Simulation summary

transition-state theory on rev-vdW-DF2//r²SCAN+rVV10 gives the etch step (*Ge)2(*SiH)GeF + HF(g) + H2O(g) → (*Ge)(*SiH)GeF2 + *GeH + H2O(g) (HF breaking the Ge-Ge back bond, with H2O as the proton's relay) on Si0.5Ge0.5(100)-(2×1), with one H on each dimer atom (1.22 nm² cell) (remark: r2SCAN+rVV10 missed its lab check on barriers; one random arrangement of the alloy) a log10 of the unimolecular rate constant in s⁻¹ at 25 °C, adsorbed state to transition state of -11.8, a log10 of the unimolecular rate constant in s⁻¹ at 250 °C, adsorbed state to transition state of -1.8 and a log10 of the unimolecular rate constant in s⁻¹ at 600 °C, adsorbed state to transition state of 3.6. transition-state theory on HSE06-D3(BJ)//r²SCAN+rVV10 with a ωB97M-V cluster correction predicts that the etch step (*O)3SiH + HF(g) + H2O(g) → (*O)3SiF + H2(g) + H2O(g) (HF replacing H, with H2O as the proton's relay) on OH-terminated SiO<sub>2</sub>(101) (α-cristobalite, single silanols, 4.9 OH nm⁻²) (simulation cell of 1.63 nm²) (remark: r2SCAN+rVV10 missed its lab check on barriers) has a common logarithm of the rate coefficient in s⁻¹ for crossing the barrier from the adsorbed state at 25 °C of -12.0, a common logarithm of the rate coefficient in s⁻¹ for crossing the barrier from the adsorbed state at 250 °C of -2.0 and a common logarithm of the rate coefficient in s⁻¹ for crossing the barrier from the adsorbed state at 600 °C of 3.3. transition-state theory on HSE06-D3(BJ)//r²SCAN+rVV10 with a CCSD(T) cluster correction predicts that the reaction Si2H5* + H* → SiH2* + SiH4(g) (elimination from an adsorbed fragment; the group's SiH3 leaves with the other site's H) at two neighbouring atoms of a step's edge (Si-Si2H5 and Si-H) on 2×1-reconstructed Si(001) with unrebonded SB steps, otherwise H-terminated (A = 4.73 nm² per surface cell) (remark: not checked against measurements) has a log10(k/s⁻¹) at 400 °C of -7.9, a log10(k/s⁻¹) at 600 °C of -3.0, a log10(k/s⁻¹) at 800 °C of 0.0 and a log10(k/s⁻¹) at 1000 °C of 2.1.